formula, space group, case, theory, QTAIM atomic charge q(P) [e], P Bader volume [Å³]
TiAlN2, I41/amd, "P trapped at a vacancy of N, P next to 3 Al and 3 Ti", r²SCAN, -1.92, 17.6